| Formula | Symmetry | System | Method | Formation energy of interstitial H⁺ at the valence band maximum (HSE06, relative to H2 gas) [eV] |
|---|---|---|---|---|
| GaAlSbAs | R3m | interstitial H | the study of a defect in HSE06 (with r²SCAN's lattice and size correction) | 1.28 |
| LiNZn | F-43m, no. 216 | H interstitial (H(i)) | the study of a defect in HSE06 (with r²SCAN+rVV10's lattice and size correction) | 0.07 |
| Hg4MgS5 | I-4m2, no. 119 | H interstitial (H(i)) | the study of a defect in HSE06 (with r²SCAN+rVV10's lattice and size correction) | 0.04 |
| As4Cd2GeSn | I-4, no. 82 | H interstitial (H(i)) | the study of a defect in HSE06 (with r²SCAN+rVV10's lattice and size correction) | 0.94 |
| Ge64Pd | R-3m, no. 166 | H interstitial (H(i)) | the study of a defect in HSE06 (with r²SCAN's lattice and size correction) | 1.43 |
| Ag2AsCuO4 | P1, no. 1 | H interstitial (H(i)) | the study of a defect in HSE06 (with r²SCAN's lattice and size correction) | -0.02 |
| Cd4SSeTe2 | I-42m, no. 121 | H interstitial (H(i)) | the study of a defect in HSE06 (with r²SCAN+rVV10's lattice and size correction) | 0.34 |
| In2Sb4SnZn | I-42m, no. 121 | H interstitial (H(i)) | the study of a defect in HSE06 (with r²SCAN's lattice and size correction) | 1.17 |
| MgHg2CdS4 | I-42m | interstitial H | the study of a defect in HSE06 (with r²SCAN+rVV10's lattice and size correction) | -0.13 |